{"formula": "HfO2", "sg": "Pca21", "case": "C on O's site, charge +1, spin 1/2, on the O site with 4 Hf at a mean 2.18 Å, about C1 symmetry, nucleus: O with 3 Hf at 2.04 to 2.22 Å, 2.56 Å from the atom with the most spin", "xc": "DD-PBE0 on HSE06 geometries", "remark": "the electron may be partly the host's own", "isotropic hyperfine parameter a for ¹⁷O [MHz]": -20.5, "¹⁷O axial hyperfine parameter b with A∥ = a + 2b [MHz]": -6.66, "quadrupolar coupling constant χ of oxygen-17 [MHz]": 1.90, "net spin within the atom's Voronoi cell [electrons]": 0.044}
{"formula": "low quartz (silicon dioxide)", "case": "N_O–P_Si complex, charge +1, spin 1/2, about C1 symmetry, nucleus: O with 2 Si at 1.60 to 1.62 Å, 2.69 Å from the atom with the most spin", "xc": "r²SCAN on HSE06 geometries", "remark": "in a test radical the isotropic part was over 25% off the all-electron value", "isotropic hyperfine parameter a for ¹⁷O [MHz]": -3.94, "¹⁷O axial hyperfine parameter b with A∥ = a + 2b [MHz]": -8.51}